DFT results

Q: What does GGA-PBE give for a (110) slab of SnInAu (about 9 Å thick, with Bi for the outermost In)?
A: The DOS within ~0.2 eV of EF is 0.540 states/eV per atom.